Simulation summary

SnV3 in P4/mmm was studied in AM05, where its electronic DOS in a window of about ±0.2 eV centered on the Fermi energy equals 0.897 states/eV per atom and its average Fermi velocity equals 2.379 10⁵ m/s.

Within AM05, SnPtGe in F-43m is found to have an electronic DOS in a window of about ±0.2 eV centered on the Fermi energy of 0.372 states/eV per atom, an average Fermi velocity of 8.289 10⁵ m/s, an arithmetic mean of the Voigt and Reuss shear moduli of 20.47 GPa, a Hill-averaged Young's modulus of 58.09 GPa, a single-crystal elastic constant C11 of 154.3 GPa and a single-crystal elastic constant C12 of 101.1 GPa.